First-principles data

[HSE06 + one-dimensional multiphonon theory] baddeleyite-type HfO2, Ta_i, μ_tot(q = +2) = 1 μB, μ_tot(q = +1) = 0 μB (remark: other routes probably dominate; near or past the s-wave limit, so it only shows fast capture; such values missed their lab check badly, and real capture can be far faster): direct multiphonon electron capture cross-section at room temperature, charge state +2 = 2e-15 cm², direct multiphonon electron capture cross-section at 150 K, charge state +2 = 1.5e-15 cm², direct multiphonon electron capture cross-section at 450 K, charge state +2 = 3.7e-15 cm², nonradiative electron capture coefficient at room temperature, direct multiphonon emission, for a center initially in charge state +2 = 1.9e-08 cm³/s, local Arrhenius activation energy of the electron-capture cross-section σn at about 300 K, trap charge +2 before capture = 0.03 eV
[HISS + one-dimensional multiphonon theory with HSE06 coupling] GaN, Re_Ga, μ_tot(q = +2) = 2 μB, μ_tot(q = +1) = 1 μB (remark: from an extrapolated curve; other routes probably dominate; depends on where the coupling is taken; such values missed their lab check badly, and real capture can be far faster): direct multiphonon electron capture cross-section at room temperature, charge state +2 = 3.4e-20 cm²
[HISS + one-dimensional multiphonon theory with HSE06 coupling] 4H-SiC (P6_3mc), (N_i–H_i) defect complex, μ_tot(q = +1) = 1 μB, μ_tot(q = 0) = 0 μB (remark: such values missed their lab check badly, and real capture can be far faster): direct multiphonon hole capture cross-section at room temperature, charge state 0 = 2e-15 cm²
[HISS + one-dimensional multiphonon theory with HSE06 coupling] β-Si3N4 (P6_3/m), N_i, M_tot = 1 μ_B at q = 0, M_tot = 0 μ_B at q = -1, metastable state at q = -1 (remark: other routes probably dominate; such values missed their lab check badly, and real capture can be far faster): direct multiphonon hole capture cross-section at room temperature, charge state -1 = 2.1e-21 cm²
[HISS + one-dimensional multiphonon theory with HSE06 coupling] diamond cubic Si (Fd-3m), interstitial Ge, net spin 1 μB at charge +1 and 0 μB at charge 0, in a metastable form at charge +1 (remark: one charge is never the lowest (negative U); from an extrapolated curve; such values missed their lab check badly, and real capture can be far faster): direct multiphonon hole capture cross-section at room temperature, charge state 0 = 2e-15 cm²
[r²SCAN + one-dimensional multiphonon theory with HSE06 coupling] zinc-blende SiGe, Zn_i, alloy with ordered site occupancy, spin-only moment 1 μ_B at charge state +1, 0 μ_B at charge state 0 (remark: other routes probably dominate; such values missed their lab check badly, and real capture can be far faster): direct multiphonon hole capture cross-section at room temperature, charge state 0 = 1.9e-22 cm²